DFT results

Calculations on ordered Ag2Al0.5Ga0.5 (space group P321, no. 150) with HSE12s yield a calculated Eg of 0.00 eV.

Calculations on the (001) face of Cu2InSn (space group Pmmn, no. 59) (film thickness 21.3 Å) with HSE06 hybrid DFT yield a work function Φ of 3.86 eV.